According to rev-vdW-DF2, the Mo(CH$_{2}$CHCH$_{2}$)(CO)$_{2}$/Mo(321) adsorption system has a net Bader charge on the adsorbate of -2.82 e, a work function change on adsorption (one adsorbate per 1.11 nm²) of -0.15 eV and a highest harmonic wavenumber of the adsorbate of 3062 cm-1.